First-principles data

According to HSE06, Ge9Si8 in R-3m has a computed band gap E_g of 1.59 eV.